Calculated properties

Task: estimate the PET-MAD-S 1.6 (machine-learned potential) result for TaNbVW9 in Imm2.
Answer: incompressibility 211 GPa